compound & method & remark & activation energy for migration of the S–vacancy pair on Ag sites along [1$\bar{1}$0] [eV] & activation energy for migration of the S–vacancy pair on Ag sites along [33$\bar{2}$] [eV] & E$_{m}$^[1$\bar{1}$0] (S interstitial/interstitialcy) [eV] & E$_{m}$^[33$\bar{2}$] (S interstitial/interstitialcy) [eV] \\
\hline
S diffusion along the Σ11 symmetric tilt grain boundary of fcc Ag with boundary plane (113) and tilt axis [1$\bar{1}$0] & RPBE & the same calculation in r2SCAN missed its lab check & 0.49 & 0.64 & 0.61 & 0.75 \\